Compound & Space group & Method & ab-plane hole mass [m₀] & c-axis hole effective mass [m₀] \\
\hline
AcCrTeO$_{6}$ & P312, trigonal & r2SCAN+U & 13 & 30 \\